Formula & Symmetry & Method & Result \\
\hline
Ba2AtBrF2 & P4mm & r2SCAN+rVV10 & electrons per atom (filled shells, F 2p) 5.8; band centre from the valence band top (filled shells, F 2p) -3.79 eV \\
YMg$_{4}$In$_{2}$ & P4$_{2}$/mnm, tetragonal & r²SCAN & absorption of a small sphere in water (400 to 700 nm) 13 μm²/μm³; absorption of a small sphere in water (700 to 1350 nm) 4.6 μm²/μm³ \\
Mo$_{2}$Zn$_{9}$Al$_{3}$ & P-3m1, trigonal & r²SCAN & energy of formation -0.12 eV per atom \\
Hf$_{3}$CoGa$_{3}$ & C2/m, monoclinic & r²SCAN & electrons per atom (filled shells, Hf 5d) 3.0; band centre from the Fermi level (filled shells, Hf 5d) -2.03 eV; electrons per atom (filled shells, Co 3d) 7.8; band centre from the Fermi level (filled shells, Co 3d) -1.89 eV; electrons per atom (filled shells, Ga 4s) 1.1; band centre from the Fermi level (filled shells, Ga 4s) -6.95 eV \\
CaFe3Si2O8(OH) & P21/c & r2SCAN+U & elastic constant (C11) 189 GPa; elastic constant (C12) 88.0 GPa; elastic constant (C13) 93.1 GPa; elastic constant (C22) 285 GPa; elastic constant (C23) 90.1 GPa; elastic constant (C33) 234 GPa \\
SrCa$_{2}$(PO$_{4}$)$_{2}$ & R-3m, rhombohedral & r²SCAN & nearest neighbours (P–O) 1.54 Å; nearest neighbours (Ca–O) 2.32 Å; nearest neighbours (Sr–O) 2.52 Å \\
Nb$_{12}$Al$_{3}$Sn & Pmmm, orthorhombic & r²SCAN & reflectance (450 nm) 55 %; reflectance (550 nm) 58 %; reflectance (633 nm) 59 %; reflectance (650 nm) 59 % \\
Ba6RhZn2 & P21/c & r²SCAN & states at the Fermi level 0.80 per eV per atom \\
Hf$_{2}$CTe & P6$_{3}$/mmc, hexagonal & r²SCAN & bulk modulus 150 GPa \\
CuNiSe$_{2}$ & Pc, monoclinic & r²SCAN & field gradient Vzz (Cu) 2.14 ×10²¹ V/m²; field gradient's asymmetry (Cu) 0.69; quadrupole coupling size (Cu) 11.4 MHz; highest NQR line (Cu) 6.14 MHz; field gradient Vzz (Ni) -3.75 ×10²¹ V/m²; field gradient's asymmetry (Ni) 0.27 \\
NaCN2H & Pbcm & r²SCAN & mean Bader basin volume (Na) 8.7 Å³; mean Bader basin volume (C) 7.0 Å³; mean Bader basin volume (N) 19.3 Å³; mean Bader basin volume (H) 3.6 Å³ \\
Ti$_{2}$Se$_{3}$ & R-3, rhombohedral & HSE & electron mass in the lightest direction 0.75 m_e; electron mass in the heaviest direction 3.9 m_e; electron density of states mass 1.9 m_e; effective density of conduction states at 300 K 6.7e+19 per cm³; hole mass 0.82 m_e; hole mass in the lightest direction 0.76 m_e \\
CuMg$_{2}$Cl$_{6}$ & C2/m, monoclinic & r2SCAN+rVV10 & mean electron mass 3.60 electron masses \\
MgCdO$_{2}$ & Pmmn, orthorhombic & r²SCAN & mean electron mass 0.27 electron masses \\
ZrNbO$_{4}$ & I4$_{1}$md, tetragonal & r²SCAN & shear modulus 84.9 GPa; Young's modulus 226 GPa; Poisson ratio 0.33; density 5.54 g/cm³; hydrostatic bulk modulus 222 GPa; universal anisotropy index 1.9 \\
GeIrS$_{3}$ & P2$_{1}$/m, monoclinic & r2SCAN+rVV10 & absorption of a small sphere in water (400 to 700 nm) 10 μm²/μm³; absorption of a small sphere in water (700 to 1350 nm) 3.8 μm²/μm³ \\
Cs$_{2}$MnAuSe$_{4}$ & Amm2, orthorhombic & r2SCAN+rVV10 & sizes of spin moments (with spin-orbit coupling, Mn) 3.71 μB \\
NiIr$_{5}$Ga$_{6}$ & P2/m, monoclinic & r²SCAN & nearest neighbours (Ir–Ga) 2.59 Å; nearest neighbours (Ni–Ga) 2.59 Å \\
C$_{13}$H$_{14}$BrN$_{3}$O$_{2}$ & P-1, triclinic & r2SCAN+rVV10 & elastic constant (C24) 4.7 GPa; elastic constant (C25) -1.0 GPa; elastic constant (C26) 0.8 GPa; elastic constant (C34) 0.7 GPa; elastic constant (C35) -2.5 GPa; elastic constant (C36) -1.4 GPa \\
Sc$_{2}$NbRu$_{5}$Si$_{2}$ & P4/mbm, tetragonal & r²SCAN & interband ε2 (3 eV) 26; interband ε2 (5 eV) 14 \\
CrSnSeF$_{2}$ & P4/mmm, tetragonal & HSE & calculated band gap 0.00 eV \\
BaMg$_{2}$CoH$_{8}$ & P-3m1, trigonal & r²SCAN & states at the Fermi level 0.14 per eV per atom \\
LiV$_{4}$S$_{8}$ & C2/m, monoclinic & r²SCAN & energy of formation -1.15 eV per atom \\
CaNi2Al3 & Cmcm & r²SCAN & nearest neighbours (Ni–Al) 2.38 Å; nearest neighbours (Ca–Al) 3.12 Å \\